First-principles data

LAK on r²SCAN geometries run on amorphous In-Ga-Zn-O (In:Ga:Zn = 4:2:3), Zn atom (bonded to 4 O at 1.92 to 2.18 Å), pristine, quenched model 1 (remark: such values missed their lab check; a learned potential made the glass) finished: C_Q(⁶⁷Zn) = -24.9 MHz
r2SCAN run on amorphous InGaZnO4 (cooled at 3 K/ps), Zn atom (bonded to 4 O; 2.66 Å from the defect) at interstitial H (charge -1; as H on metal; nearest metals Ga at 1.6 Å, Zn at 1.8 Å, Zn at 2.5 Å, Ga at 2.6 Å and Zn at 2.7 Å) (remark: such values missed their lab check; a learned potential made the glass; usually not the lowest form at this charge) finished: C_Q(⁶⁷Zn) = -27.2 MHz, asymmetry parameter of the nuclear quadrupole interaction = 0.46